Formula  Space group  Method  Result
ordered Bi2Te2.25S0.75  Pm  r²SCAN+D3(BJ)  reciprocal of the direction-averaged inverse hole effective mass 0.277 mₑ; highest phonon frequency at q = 0 for the cell used in the calculation 247.8 1/cm; Bi2S3–Bi2Te3 mixing energy (Pnma endmembers as reference) 24.90 meV/atom
ZnIn2S2Se2  C2  TASK  reciprocal of the direction-averaged inverse hole effective mass 0.468 mₑ